Task: estimate the r²SCAN result for a neutral Cu-on-S antisite in Cu2ZrSSeTe in P-1 (24-atom cell).
Answer: net spin magnetisation per cell 1 μB and largest on-site spin moment 0.183 μB